r²SCAN+rVV10 gives one cesium atom on free-standing monolayer 1H-WSe2 with a vacancy of one tungsten and three of its selenium neighbours (cut from the upper face) (where it lands from above) a Bader charge of Cs of 0.86 e, a Hirshfeld moment of Cs of 0.01 μB, a net spin moment of 1 μB, a shortest Cs-Se distance of 3.60 Å and a shortest Cs-W distance of 4.09 Å.